Calculated properties

compound & case & theory & remark & thermodynamic charge transition level ε(+2/+1) referenced to the GaN valence band maximum [eV] \\
\hline
N dangling bond (backed by two Si) with Se in place of the N near the interface of Si$_3$N$_4$ on the polar faces of GaN & 5.4 Å deep in a-Si$_3$N$_4$ on Ga-face GaN (0001), interface 1 & HISS & one site in one model; a metastable level in HSE06; the defect moves or rebonds away from this site; the same calculation in HSE06 missed its lab check & 2.35 \\